Calculated properties

crystal	system	functional	remark	result
amorphous HfO2 with 6.7×10¹⁴ OH/cm²	reaction O-H* + HfCl4 → O-HfCl3* + HCl at a full inhibitor layer of butylphosphonic acid (bound by BuPO3H2 + OH* → PC4H10O3* + H2O; 3.3 per nm²), less one molecule per cell,, slab cell with a surface area of 1.19 nm²	r2SCAN+rVV10	an unconfirmed saddle; one patch of a glass that a learned potential made	r‡(H–Cl) for the reacting atoms 1.30 Å; r‡(Hf–O) for the reacting atoms 2.09 Å; r‡(O–H) for the reacting atoms 2.07 Å; r‡(Hf–Cl) for the reacting atoms 4.14 Å
amorphous In-Ga-Zn oxide (In:Ga:Zn = 1:3:6)	Zn atom (bonded to 4 O; 3.87 Å from the defect) at an O vacancy (charge +2; the missing O was bonded to 1 Ga and 3 Zn; nearest metals Zn at 2.0 Å, Zn at 2.5 Å, Zn at 2.7 Å, Ga at 2.8 Å and Ga at 3.1 Å)	HSE06 on r2SCAN geometries	such values missed their lab check; a learned potential made the glass; includes a lasting rearrangement of the glass	⁶⁷Zn NMR quadrupolar coupling parameter C_Q -25.2 MHz
gas-phase dissociative ionization e⁻ + Me2SO → CH3SO + CH3⁺ + 2 e⁻	parent molecule: dimethyl sulfoxide	PBE0-D3(BJ)//ωB97X-D3(BJ)	not checked against measurements	thermochemical reaction threshold ΔE(0 K) 12.16 eV
O adsorption on bare α-Al2O3(1-102)	θ = 0.82 nm⁻²	rev-vdW-DF2//r2SCAN+rVV10	not checked against measurements	energy of adsorption, negative when adsorption is favorable -2.13 eV; adsorption energy with respect to 1/2 O2(g) 0.95 eV
amorphous MoO3 with an OH density of 4.1 nm⁻², as a model of native Mo oxide	reaction O-[C3H9Si]* + Hf(NMe2)4 → O-Hf(NMe2)3* + [C3H9Si]NMe2 (Hf(NMe2)4 = tetrakis(dimethylamido)hafnium) at a full inhibitor layer of (dimethylamino)trimethylsilane (bound by SiMe3(NMe2) + H* → SiC3H9* + C2H7N; 2.7 per nm²), less one molecule per cell,, slab cell with a surface area of 1.46 nm²	optB88-vdW//r2SCAN+rVV10	not checked against measurements; from a constrained structure, not a true saddle; its electronic state is in doubt; may be too low, as electrons probably enter the slab's coarsely sampled conduction band; one patch of a glass that a learned potential made	ETS relative to the separated reactants 1.23 eV; ETS − EIS, with the adsorbed state as initial state (IS) 2.96 eV
substitutional fluorine impurity (F_O) in an amorphous oxide of In and Ga in the atomic ratio 1:5	at the position of a host O atom formerly bound to Ga (1.80 Å), Ga (1.85 Å) and Ga (1.95 Å)	r2SCAN	a learned potential made the glass; not checked against measurements; one site in one model	(+/-) level's depth below the conduction band minimum -0.30 eV
gas-phase reaction HN(CH3)2 + cyclo[OSiH2OSiH2] → CH3N(CH3)SiH2OSiH2OH	second reactant: a molecular model of a siloxane ring of two Si; surface modeled: silica	ωB97M-V//ωB97X-D3(BJ)	-	Eckart tunnelling correction κ for the highest-energy TS at 100 °C 1; Eckart tunnelling correction κ for the highest-energy TS at 200 °C 1; Eckart tunnelling correction κ for the highest-energy TS at 300 °C 1; Eckart tunnelling correction κ for the highest-energy TS at 400 °C 1
zincite (ZnO)	N-N pair (N(O)–N(O)), charge +1, spin 1/2, about C1 symmetry, nucleus: Zn with 3 O at 1.91 to 1.93 Å and 1 N at 2.10 Å, 2.1 Å from the atom with the most spin	HSE06	this charge is never the stable one; the isotropic part lacks core polarization	smallest-magnitude principal value of the ⁶⁷Zn hyperfine tensor 15.3 MHz; intermediate-magnitude principal value of the ⁶⁷Zn hyperfine tensor 16.0 MHz; ⁶⁷Zn principal hyperfine coupling constant (largest in magnitude) 24.7 MHz
the reaction Al(CH3)3Cl* + Cu* → Al(CH3)2Cl* + Cu(CH3)* on Cu(111)	-	r2SCAN+rVV10//rev-vdW-DF2	the same calculation in rev-vdW-DF2 missed its lab check; the saddle is only one stage's, and another may be higher; DFT didn't follow the whole path	ΔE‡ from the separately adsorbed reactants 0.08 eV
gas-phase reaction CH3NC(CH3)NCO → CH3NC(CH3)N + CO	-	optB88-vdW//PBE0-D3(BJ)	not checked against measurements; a species has a lower, rearranged form	298 K enthalpy of reaction 331.2 kJ mol⁻¹
electron-induced heterolytic cleavage FeH(CO)2 → Fe(CO)2⁺ + H⁻ in the gas phase	-	PBE0-D3(BJ)//ωB97X-D3(BJ)	not checked against measurements; a ground state's spin is unsure	thermochemical reaction threshold ΔE(0 K) 8.21 eV
amorphous indium gallium zinc oxide with an atomic ratio of In:Ga:Zn = 2:1:1	O atom (bonded to 1 In, 1 Ga and 1 Zn at 1.84 to 2.12 Å) (the lower in coupling of 2 such), melt-quench model no. 5, without defects	r2SCAN	such values missed their lab check; a learned potential made the glass	C_Q (e²qQ/h) of ¹⁷O 4.86 MHz; asymmetry parameter η of the electric field gradient tensor 0.22
a free-standing (111) film of 2 cation layers cut from polar orthorhombic (Pca21) Hf0.5Zr0.5O2	polar axis c, Hf and Zr in alternate planes, with 1 × (F⁻ added on the positive face and O replaced by F on the negative face) per 45 Å² cell	one-shot HSE06 on r2SCAN+rVV10 orbitals and geometries	this method missed its lab check; the k-mesh can miss a band edge	IE from the bulk valence band edge (P⁺ face) 8.55 eV; IE from the bulk valence band edge (P⁻ face) 8.01 eV
zinc blende SiGe	substitutional Ta on the Si site (Ta(Si)), ordered compound, not a random alloy, M_tot(q = +1) = 0 μB, M_tot(q = 0) = 1 μB, q = +1 in a local, not global, energy minimum	r2SCAN + one-dimensional multiphonon theory with HSE06 coupling	one charge would lose its carrier to a band; other routes probably dominate; such values missed their lab check badly, and real capture can be far faster	hole-capture cross section of the 0 charge state at room temperature, direct multiphonon process 2.4e-21 cm²
the gas-phase dissociative electron attachment e⁻ + SiCl(NMe2) → SiCl⁻ + NMe2	-	B2GP-PLYP-D3(BJ)//ωB97X-D3(BJ)	not checked against measurements	thermochemical reaction threshold ΔE(0 K) 2.89 eV
aqueous reaction of HF with Si(NHSiH3)(NH2)2–NH2 (a molecular model of silicon nitride) to cleave the Si–N linkage	1 M etchant, 3 more waters treated explicitly, associative channel, distinct from the lowest-lying path found	r2SCAN-D4/SMD//B3LYP-D4	this method missed its lab check; ωB97M-V's Si-N barriers are far below those from measured etch rates	Gibbs free energy barrier at 25 °C (largest rise from the reactants or any preceding minimum) 22.4 kJ mol⁻¹
amorphous SiO2 with 4.1 Si-CH3 per nm²	O atom (in C5H2F6O2; bonded to H and C; donating an H bond to O) of reacted hexafluoroacetylacetone (enol) (turned into C6H5F6O2 (with CH3 from the slab, on Si)), coverage 0.69 per nm²	r2SCAN ΔSCF on r2SCAN+rVV10 geometries	not checked against measurements; one small patch, and a learned potential made the glass; other products may be lower	core-level O 1s binding-energy shift (relative to O bonded to H and C in gaseous Hhfac) -1.85 eV; initial-state part of the O 1s shift (relative to O bonded to H and C in gaseous Hhfac) -1.18 eV; final-state (screening) part of the O 1s shift (relative to O bonded to H and C in gaseous Hhfac) -0.67 eV
H/Si(001)-(2×1) (fully covered apart from the reacting sites)	band of the antisymmetric deformation of GeH3 bonded to Si (4 modes per cell) at the reacting site after the step Ge2H6(g) → GeH3* + GeH3* (at the two atoms of one dimer (bare Si and bare Si)), A_cell = 2.4 nm²	r2SCAN+rVV10	not checked against measurements; this method's intensities are noisy on Si and Ge, and weak ones by twofold or more; the product may have lower forms	IR intensity per cell with the field normal to the surface 2.4 km/mol
the reaction Ru(acac)2(CO)2* → Ru(CH3C(O)CHC(CH2)O)(acac)(CO)2* + H* on Ru(0001) precovered with 12.6 Si per nm²	1.59 nm² cell, acac: acetylacetonate	harmonic transition-state theory on r2SCAN+rVV10//rev-vdW-DF2	the same calculation in rev-vdW-DF2 missed its lab check on clean surfaces' barriers; the layer has a lower arrangement that the search missed; the barrier may be far too high, as the path may not begin at the reactant's lowest pose; the surface itself rearranges; the layer rearranges into a lower form than its reference; the search may have missed a lower arrangement of the layer; only an estimate, as no saddle converged; may be too fast, as any rise to the separated fragments isn't counted	log10 of the probability of reaction per surface impingement from the gas at 300 °C -2.5
MoOBr(a) → MoBr(a) + O(a) on the Si-terminated (110) face of Mo3Si	-	harmonic transition-state theory on RPBE//rev-vdW-DF2	-	base-10 logarithm of the forward reaction rate constant in s⁻¹ at 200 °C 3.7; base-10 logarithm of the forward reaction rate constant in s⁻¹ at 300 °C 5.3; base-10 logarithm of the forward reaction rate constant in s⁻¹ at 400 °C 6.5; log10 of the reverse rate constant in s⁻¹ at 300 °C, per site at unit coverages 7.8
unsaturated bond on a Si atom bonded to three C atoms, close to the interface of SiO2 on 4H-SiC(11-20)	0.8 Å into the 4H-SiC from interface 2, total charge 0, reaction: Si• + H2 → Si-H + H	r2SCAN+rVV10	one path at one site in one model; the H2 is bound to the site; the same calculation in HSE06 missed its lab check	energy barrier from the initial state to the transition state 0.09 eV; reverse barrier 0.05 eV; total-energy change from initial to final state 0.04 eV
MoO2Cl2 adsorbed on Mo(110) precovered with 7.1 CH3 per nm²	1.12 nm² cell	RPBE//rev-vdW-DF2	the same calculation in rev-vdW-DF2 missed its lab check on clean surfaces; it may split as it lands	adsorption energy penalty vs. the clean surface (positive = weaker binding) 2.76 eV
rutile TiO2	substitutional Fe on the Ti site (Fe(Ti)), defect charge +2, total spin 2, approximate point group Cs	r2SCAN on HSE06 geometries	-	net unpaired spin on all iron atoms combined 2.33 electrons; net unpaired spin on all oxygen atoms combined 1.74 electrons; net unpaired spin on all titanium atoms combined -0.07 electrons
gaseous MoCp2H⁻	singlet, anion of: bis(cyclopentadienyl)hydridomolybdenum	ωB97X-D3(BJ)	-	zero point energy (ZPE) 4.752 eV
non-crystalline InGaZnO4	O atom (bonded to 2 In, 1 Ga and 1 Zn; 3.11 Å from the defect) at an O vacancy holding one H (charge +1; as H on metal; the missing O was bonded to 1 In and 3 Ga; nearest metals Ga at 2.0 Å, Ga at 2.3 Å, Ga at 2.4 Å, In at 2.5 Å and Ga at 3.7 Å)	LAK on r2SCAN geometries	such values missed their lab check; a learned potential made the glass	C_Q (e²qQ/h) of ¹⁷O 2.65 MHz
GaN (P63mc) with Mg on 1.39% of the Ga sites (6.1×10²⁰ cm⁻³)	periodic array of neutral dopants, at the undoped r2SCAN lattice, no spin-orbit coupling	LAK on r2SCAN geometries	the same calculation in HSE06 missed its lab check	increase in the optical absorption threshold energy 0.159 eV; hole optical effective mass 1.61 m0; plasma energy Ep without background dielectric screening 0.723 eV
NH2/NH-terminated amorphous Si3N4 (4.3 NH2/nm², 4.3 NH/nm²)	reaction N-H* + Ru(C6H6)(chd) → N-Ru(C6H6)(chd·H)* (Ru(C6H6)(chd) = (benzene)(1,3-cyclohexadiene)ruthenium) at a full inhibitor layer of acetylacetone (enol) (bound by Hacac + NH2* → C5H7O2* + NH3; 3.4 per nm²), 1.16 nm² supercell, gas pressure 10 Pa	transition-state theory on optB88-vdW//r2SCAN+rVV10	not checked against measurements; from a constrained structure, not a true saddle; its edge-sharing tetrahedra may be unusually reactive; one patch of a glass that a learned potential made; the final products' energy is unknown; the slab has a lower form; with estimated vibrations	log10 of the site-normalised net rate (s⁻¹) at 150 °C, parallel reactions not considered -63.4; log10 of the site-normalised net rate (s⁻¹) at 250 °C, parallel reactions not considered -51.4; log10 of the site-normalised net rate (s⁻¹) at 350 °C, parallel reactions not considered -43.3
half-Heusler CaAuBi	relaxed using the r2SCAN functional	PBEsol	without dispersion, so weakly bound layers or chains may lie too far apart	ρ₀λ figure of merit in the constant-mean-free-path approximation 65.5 ×10⁻¹⁶ Ω m²
WSi2	step along [1-10] on the (110) surface, C11b structure, unreconstructed, one layer high, from the vicinal (2 2 -1) surface with terraces 15.6 Å wide, third lowest-energy edge termination in PBEsol at midway chemical potentials, whose least coordinated atom is W with 5 neighbours, with 1 fewer Si atom per period than the crystal and its terraces would have	LDA on rescaled PBEsol geometries	such dipoles came out smaller than the few measured ones	step-induced dipole moment μ per edge repeat (μ > 0 lowers the work function) 0.373 D
C-for-Si substitution at the Σ11 (113)[1-10] symmetric tilt grain boundary in cubic fluorite-type NiSi2	0.72 nm² per solute atom	PBEsol	not checked against measurements	Rice-Wang embrittlement energy per solute atom, signed negative for embrittlers and positive for cohesion enhancers, solute at its lowest-energy site on either fracture surface 0.68 eV
amorphous In-Ga oxide (In:Ga = 1:2)	interstitial H (charge +1)	r2SCAN	not checked against measurements; a learned potential made the glass; without the cell's charged background, about 0.2 eV higher per unit of positive charge; with the core hole its sign may differ; some sites include a lasting rearrangement of the glass	defect-induced change in the average initial-state 1s binding energy of the same non-hydroxyl oxygen atoms within 4 Å of the defect (mean across 8 sites) 0.08 eV; initial-state O 1s BE shift (avg. over non-OH O within 4 Å of the defect vs. same atoms without it, min. of 8 sites) -0.01 eV; defect-induced change in the average initial-state 1s binding energy of the same non-hydroxyl oxygen atoms within 4 Å of the defect (maximum across 8 sites) 0.20 eV
Si–N bond cleavage in the silicon oxynitride cluster model Si(OSiH3)3-NHSiH3 by HF2⁻ in aqueous solution	3 extra explicit H2O, [etchant] = 1 M, associative pathway	r2SCAN-D4/SMD//B3LYP-D4	this method missed its lab check; ωB97M-V's Si-N barriers are far below those from measured etch rates	Gibbs free energy barrier at 25 °C (largest rise from the reactants or any preceding minimum) 40.1 kJ mol⁻¹; log10(k_Eyring/s⁻¹) per bond at 25 °C with 1 mol/L etchant 5.8